1. adsorption structure of HfCl₄ on bare, non-hydroxylated α-Al₂O₃(0001), coverage 0.73 per nm², reacted: split into HfCl3 (on Al and O) and Cl (on Al), 1 Hf-Cl bond opened: ωB97M-V//r²SCAN+rVV10 (remark: not checked against measurements; other products may be lower) reactive adsorption energy E_ads vs. gas-phase adsorbate (more negative = stronger binding) -4.58 eV
2. N₂O at the mono-H-terminated Si(110) surface, one H per topmost Si, coverage 0.80 per nm², reacted: split into N2 (unbound) and O (on Si), 1 N-O bond opened: r²SCAN+rVV10 (remark: not checked against measurements; other products may be lower) reactive adsorption energy E_ads vs. gas-phase adsorbate (more negative = stronger binding) -3.97 eV